Computed values

monoclinic V₂W₄Al₃C₃ in C2/c, no. 15 / r2SCAN / mean atoms-in-molecules (AIM) charge on V 1.09 e / mean atoms-in-molecules (AIM) charge on W 0.16 e / mean atoms-in-molecules (AIM) charge on Al 0.71 e / mean atoms-in-molecules (AIM) charge on C -1.65 e
Pb3Zn3(TeO6)(PO4)2 in P321 / r2SCAN / mean atoms-in-molecules (AIM) charge on Pb 1.50 e / mean atoms-in-molecules (AIM) charge on Zn 1.39 e / mean atoms-in-molecules (AIM) charge on P 3.85 e / mean atoms-in-molecules (AIM) charge on Te 3.44 e / mean atoms-in-molecules (AIM) charge on O -1.41 e
tetragonal Ga₂TeSe₂ in I4₁md, no. 109 / r2SCAN+rVV10 / mean atoms-in-molecules (AIM) charge on Ga 0.94 e / mean atoms-in-molecules (AIM) charge on Te -0.46 e / mean atoms-in-molecules (AIM) charge on Se -0.71 e
monoclinic Sr₃IrAu in C2/m, no. 12 / r2SCAN / mean atoms-in-molecules (AIM) charge on Sr 1.13 e / mean atoms-in-molecules (AIM) charge on Ir -1.58 e / mean atoms-in-molecules (AIM) charge on Au -1.80 e
BaHo2PdO5 in P4/mbm / r2SCAN / mean atoms-in-molecules (AIM) charge on Ba 1.53 e / mean atoms-in-molecules (AIM) charge on Ho 2.16 e / mean atoms-in-molecules (AIM) charge on Pd 0.74 e / mean atoms-in-molecules (AIM) charge on O -1.32 e
trigonal cesium hexachlorouranate(IV) in P3̄m1, no. 164 / r2SCAN+U / mean atoms-in-molecules (AIM) charge on Cs 0.89 e / mean atoms-in-molecules (AIM) charge on U 2.42 e / mean atoms-in-molecules (AIM) charge on Cl -0.70 e
Ag3ScF6 in P6322 / r2SCAN / mean atoms-in-molecules (AIM) charge on Ag 0.78 e / mean atoms-in-molecules (AIM) charge on Sc 2.24 e / mean atoms-in-molecules (AIM) charge on F -0.76 e
orthorhombic VMoP₂ in Pmc2₁, no. 26 / r2SCAN / mean atoms-in-molecules (AIM) charge on V 1.18 e / mean atoms-in-molecules (AIM) charge on Mo 0.79 e / mean atoms-in-molecules (AIM) charge on P -0.98 e
orthorhombic lanthanum niobate in Cmc2₁, no. 36 / r2SCAN / mean atoms-in-molecules (AIM) charge on La 2.23 e / mean atoms-in-molecules (AIM) charge on Nb 2.86 e / mean atoms-in-molecules (AIM) charge on O -1.27 e
monoclinic KPuP₂S₇ in P2₁/c, no. 14 / r2SCAN / mean atoms-in-molecules (AIM) charge on K 0.86 e / mean atoms-in-molecules (AIM) charge on Pu 1.88 e / mean atoms-in-molecules (AIM) charge on P 1.64 e / mean atoms-in-molecules (AIM) charge on S -0.86 e
tetragonal Ca₂MnPt₃Si₄ in P4̄m2, no. 115 / r2SCAN / mean atoms-in-molecules (AIM) charge on Ca 1.42 e / mean atoms-in-molecules (AIM) charge on Mn 0.54 e / mean atoms-in-molecules (AIM) charge on Pt -1.92 e / mean atoms-in-molecules (AIM) charge on Si 0.60 e
Cs2BiInBr6 in P21/c / r2SCAN+rVV10 / mean atoms-in-molecules (AIM) charge on Cs 0.87 e / mean atoms-in-molecules (AIM) charge on Bi 1.46 e / mean atoms-in-molecules (AIM) charge on In 0.79 e / mean atoms-in-molecules (AIM) charge on Br -0.66 e
monoclinic CrSiF₆·4H₂O in P2₁/c, no. 14 / r2SCAN+U+rVV10 / mean atoms-in-molecules (AIM) charge on Cr 1.58 e / mean atoms-in-molecules (AIM) charge on H 0.65 e / mean atoms-in-molecules (AIM) charge on Si 3.41 e / mean atoms-in-molecules (AIM) charge on O -1.25 e / mean atoms-in-molecules (AIM) charge on F -0.86 e
monoclinic Rb₂CaHgBr₆ in P2₁/c, no. 14 / r2SCAN+rVV10 / mean atoms-in-molecules (AIM) charge on Rb 0.86 e / mean atoms-in-molecules (AIM) charge on Ca 1.55 e / mean atoms-in-molecules (AIM) charge on Hg 0.82 e / mean atoms-in-molecules (AIM) charge on Br -0.68 e
La2Rh5Cu2Sb in P4/mbm / r2SCAN / mean atoms-in-molecules (AIM) charge on La 1.48 e / mean atoms-in-molecules (AIM) charge on Rh -0.58 e / mean atoms-in-molecules (AIM) charge on Cu -0.10 e / mean atoms-in-molecules (AIM) charge on Sb 0.13 e
tetragonal ScNi₄Zn₈ in I4/mmm, no. 139 / r2SCAN / mean atoms-in-molecules (AIM) charge on Sc 1.61 e / mean atoms-in-molecules (AIM) charge on Ni -0.44 e / mean atoms-in-molecules (AIM) charge on Zn 0.02 e
BiFeIrO6 in P-31c / r2SCAN+U / mean atoms-in-molecules (AIM) charge on Bi 2.36 e / mean atoms-in-molecules (AIM) charge on Fe 1.95 e / mean atoms-in-molecules (AIM) charge on Ir 1.96 e / mean atoms-in-molecules (AIM) charge on O -1.04 e
tetragonal Ag₂AuAsSe₄ in I4̄, no. 82 / r2SCAN+rVV10 / mean atoms-in-molecules (AIM) charge on Ag 0.34 e / mean atoms-in-molecules (AIM) charge on Au 0.05 e / mean atoms-in-molecules (AIM) charge on As 0.62 e / mean atoms-in-molecules (AIM) charge on Se -0.34 e
orthorhombic Sc₂W₄Si₅ in Ibam, no. 72 / r2SCAN / mean atoms-in-molecules (AIM) charge on Sc 1.52 e / mean atoms-in-molecules (AIM) charge on W 0.06 e / mean atoms-in-molecules (AIM) charge on Si -0.65 e
orthorhombic Cs₂Mg₃S₄ in Ibam, no. 72 / r2SCAN+rVV10 / mean atoms-in-molecules (AIM) charge on Cs 0.81 e / mean atoms-in-molecules (AIM) charge on Mg 1.66 e / mean atoms-in-molecules (AIM) charge on S -1.65 e
tetragonal Ti₅MoAl₂ in I4/mmm, no. 139 / r2SCAN / mean atoms-in-molecules (AIM) charge on Ti 0.79 e / mean atoms-in-molecules (AIM) charge on Mo -2.10 e / mean atoms-in-molecules (AIM) charge on Al -0.93 e
trigonal Ba₃SrTe₂O₉ in P3̄m1, no. 164 / r2SCAN / mean atoms-in-molecules (AIM) charge on Ba 1.62 e / mean atoms-in-molecules (AIM) charge on Sr 1.59 e / mean atoms-in-molecules (AIM) charge on Te 2.77 e / mean atoms-in-molecules (AIM) charge on O -1.33 e
C15 YbPt₂ / r2SCAN / mean atoms-in-molecules (AIM) charge on Yb 1.46 e / mean atoms-in-molecules (AIM) charge on Pt -0.73 e
monoclinic Rb₂Na₂OsO₆ in C2/m, no. 12 / r2SCAN / mean atoms-in-molecules (AIM) charge on Rb 0.87 e / mean atoms-in-molecules (AIM) charge on Na 0.88 e / mean atoms-in-molecules (AIM) charge on Os 2.97 e / mean atoms-in-molecules (AIM) charge on O -1.08 e